DFT results

| Formula | Symmetry | Case | Theory | Remark | Result | measured |
|---|---|---|---|---|---|---|
| PdAuNiSn intermetallic | P3m1, no. 156 | - | PBEsol | - | product of resistivity and electron mean free path, averaged over directions 12.10 10⁻¹⁶ Ω m²; basal-plane ρλ 11.22 10⁻¹⁶ Ω m²; ρ_0λ along c 14.35 10⁻¹⁶ Ω m²; Poisson's ratio (Voigt–Reuss–Hill average) 0.447 | - |
| Na2HgBr2Cl2 | Cmmm, no. 65 | - | BEEF-vdW | - | maximum phonon frequency at Γ (simulation cell) 166.9 cm⁻¹ | - |
| MgCu2GeTe4 | I-42m, no. 121 | at 4 GPa | HISS | - | theoretical bandgap 1.4 eV | - |
| BaAl4GeSi2 | P4/mmm, no. 123 | - | optB88-vdW | - | ΔH_f -0.1 eV/atom | - |
| Ni2Ag3 | R-3m | - | LDA | doubtful | net magnetization 0.1 μB per atom | - |
| NaO2Cl | C2/c, no. 15 | - | PBEsol | - | ΔH_f -0.7 eV/atom | formation enthalpy = -307.02 kJ/mol (298 K) |
| CsCl3 | R-3m | - | r2SCAN0 | - | V/N 32 Å3/atom | - |
| Mg2Zn3O5 (magnesium zinc oxide) | I-4m2, no. 119 | -3% biaxial strain in the (001) plane, other dimensions held | PBEsol | - | energy relative to the unstrained structure 21.12 meV per atom; direction-averaged in-plane stress σ_ip (positive for tension) -9.767 GPa | - |
| Cu2YGaSe4 (copper yttrium gallium selenide) | I-42m, no. 121 | - | PBEsol | - | ΔH_f -0.7 eV/atom | - |
| K3WS4 | I-43m | - | PET-MAD-S 1.6 (machine-learned potential) | - | V/N 29 Å3/atom | - |
| MgCu2SiS4 | I-42m | - | mBEEF | - | directionally averaged hole effective mass (harmonic mean) 0.867 m₀ | - |
| CsNa4CuO2Se | P4/mmm, no. 123 | - | mBEEF | - | ΔH_f -1.1 eV/atom | - |